DFT results

a-InGaZnO<sub>4</sub> model prepared by cooling at 270 K/ps, O atom (bonded to 2 In and 1 Ga; 3.25 Å from the defect) at an O vacancy holding two H (charge +2; as one H on metal and a hydroxyl; the missing O was bonded to 2 In and 2 Zn; nearest metals Zn at 1.7 Å, Zn at 1.9 Å, In at 2.9 Å, In at 3.4 Å and Ga at 3.5 Å); LAK on r²SCAN geometries (remark: such values missed their lab check; a learned potential made the glass; includes a lasting rearrangement of the glass); ¹⁷O QCC (C_Q) 4.41 MHz